{"compound": "amorphous SiO2 surface with 4.1 OH groups per square nanometer", "system": "reaction O-H* + O-InEt2* → (O)2InEt* + C2H6 (later ligand exchange; following O-H* + InEt3 → O-InEt2* + C2H6; the grafted In is bonded to one O and one OH of the surface), computational cell spanning 1.45 nm^2", "method": "HSE06-D3(BJ)//r²SCAN+rVV10", "remark": "r2SCAN+rVV10 missed its lab check on barriers; one patch of a glass that a learned potential made", "activation barrier [eV]": 1.35, "reverse barrier (from the adsorbed products) [eV]": 1.50}
{"compound": "Ge(100)-(2×1), with one H on each dimer atom", "system": "etch step (*Ge)Ge(OH)3 + HF(g) → *GeH + GeF(OH)3(g) (HF breaking the last Ge-Ge back bond; once the site has reacted with 2 H2O), 1.28 nm² cell", "method": "rev-vdW-DF2//r²SCAN+rVV10", "remark": "r2SCAN+rVV10 missed its lab check on barriers", "activation barrier (from the adsorbed state) [eV]": 1.81, "transition-state energy (relative to the separated reactants) [eV]": 1.25}